DFT results

We ran LDA on AlInO3 (R3c, No. 161) (uniaxial [1-100] strain of +1.5%) and found that its directionally averaged hole effective mass (harmonic mean) is 2.723 m₀.
We ran GGA-PBE on hcp Pd and found that its ρ is 11.50 g cm⁻³, its average distance from each atom to its closest neighbor is 2.765 Å, its a-axis lattice constant is 2.765 Å, its lattice constant c is 4.642 Å and its average nearest-neighbor distance at the 12-coordinate Pd site is 2.791 Å. In experiments on Pd (Fm-3m), the density is 12.02 g/cm³ (at STP).
When ScBN2 (P-6m2) is calculated with r2SCAN+rVV10, the ρ is 2.388 g cm⁻³, the average distance from each atom to its closest neighbor is 1.829 Å, the a-axis lattice constant is 3.168 Å and the average nearest-neighbor distance at the 3-coordinate Sc site is 1.829 Å.
When Ga2Zn (P4/mmm, No. 123) is calculated with GGA-PBE, the volume is 18.3 Å³/atom.
When ordered Ba0.5Sr0.5TiO3 (Cm, No. 8) is calculated with GGA-PBE, the shortest Ti nearest-neighbor distance is 1.852 Å.
When ZnLaPO (P4/nmm, No. 129) (biaxially strained by +1% in the (100) plane, cell otherwise fixed) is calculated with r²SCAN, the computed electronic band gap is 0.92 eV. As measured, unstrained ZnLaPO (P4/nmm) has a band gap of 1.5 eV (approximate).
When Hf2PbSiO8 (P3m1, No. 156) is calculated with r²SCAN, the computed minimum vertical band gap is 1.716 eV.
When SnC (P63/mmc, No. 194) (lattice parameters set to TiC values) is calculated with GGA-PBEsol, the DOS within ~0.2 eV of E_F is 0.173 states/eV per atom, the avg. Fermi velocity v_F is 5.585 10⁵ m/s, the elastic constant C11 is 335.4 GPa, the elastic constant C12 is 448.7 GPa, the elastic constant C13 is 291.6 GPa and the elastic constant C33 is 831.6 GPa.
We ran GGA-PBE on TiTaN2 (P-6, No. 174) (-0.75% isotropic strain within the (0001) plane) and found that its DOS within ~0.4 eV of E_F is 0.346 states/eV per atom.
When ordered In0.5Sc0.5N (P3m1, No. 156) is calculated with GLLB-SC, the conduction-band effective mass is 0.23 m₀.
We ran PBE+D3(BJ) on AlInTe3 (P63/mmc, No. 194) (pressure: 6 GPa) and found that its volume is 28.1 Å³/atom.
We ran PET-OMAD-S (machine-learned potential) on GaP (P-6m2, No. 187) and found that its Θ_D (elastic) is 274.3 K. As measured, GaP (F-43m) has a Debye temperature of 446 K (300 K).
When NbTaCN (R3m, No. 160) is calculated with GGA-PBEsol, the a-axis lattice constant is 3.125 Å, the lattice constant c is 15.37 Å, the ρ is 11.49 g cm⁻³ and the average distance from each atom to its closest neighbor is 2.179 Å.
When Sn3S5Se (P3m1, No. 156) is calculated with GGA-PBE, the directionally averaged hole effective mass (harmonic mean) is 0.597 m₀.
We ran GGA-PBE on PdCo2Ti (P4mm, No. 99) (lattice parameters set to MnCo2Pd values) and found that its magnetic moment per atom is 0.83 μB/atom.
When a two-dimensional structure of TaSTe (biaxial in-plane strain ε = +4%) is calculated with GGA-PBE, the wavenumber of the lowest-lying optical phonon at the Brillouin zone centre (negative if imaginary) is 93.59 1/cm.
When PdTiZr2Si4 (Pm, No. 6) (uniaxial [001] strain of +3%) is calculated with MACE-MPA-0 (machine-learned potential), the energy relative to the unstrained structure is 4.094 meV per atom and the uniaxial normal stress (compression negative) is 2.698 GPa.
We ran GGA-PBEsol on V3WP4 (P-3m1, No. 164) and found that its heat of formation is -0.81 eV/atom.
When cubic ZnS is calculated with SevenNet-l3i5 (machine-learned potential), the bulk elastic modulus is 70 GPa. Experiment gives ZnS (F-43m) a bulk modulus of 77.1 GPa (sphalerite, 298 K, adiabatic).
When Ti2CN (P-3m1, No. 164) is calculated with r²SCAN, the DOS within ~0.2 eV of E_F is 0.376 states/eV per atom and the avg. Fermi velocity v_F is 4.073 10⁵ m/s.
When TiGeO4 (Cmmm, No. 65) (-1.6% isotropic strain within the (001) plane) is calculated with GGA-PBE, the volume is 10.0 Å³/atom.
We ran PBE+D3(BJ) on SnPbPSb (R3m, No. 160) and found that its a-axis lattice constant is 4.296 Å, its lattice constant c is 26.93 Å, its ρ is 5.538 g cm⁻³ and its average distance from each atom to its closest neighbor is 2.647 Å.
We ran r²SCAN on Hf3TiN4 (Pm-3m) and found that its volume is 11.1 Å³/atom.
We ran GGA-PBEsol on HfVO4 (I-4m2) (on the lattice of TiVO4) and found that its DOS within ~0.2 eV of E_F is 0.452 states/eV per atom, its spin polarization near the Fermi level is 86.30 % and its highest spin magnetic moment among all atomic sites is 0.833 μB.